DFT results

We ran DFT (r2SCAN) on a He interstitial defect (He_{i}) in RuSi in Pm-3m (energetically preferred site, He with 1 Si and 1 Ru neighbors) and found that its net Bader charge of helium is -0.20 e and its volume of the He atom's Bader basin is 3.4 Å^3.